Simulation summary

Crystal	Case	Functional	Remark	Bader charge of Hf (ground state) [e]	Bader charge of Hf (with the core hole, counting its charge) [e]	Adsorbate's gain of Bader electrons with the core hole (which overstates the charge transfer)
a-HfO2 with OH coverage of 6.7 nm⁻²	Hf atom (bonded to 4 Cl, and to 2 O of the surface) of intact adsorbed HfCl4, surface coverage 0.84 nm⁻²	r²SCAN on r²SCAN+rVV10 geometries	one small patch, and a learned potential made the glass	2.52	2.56	0.28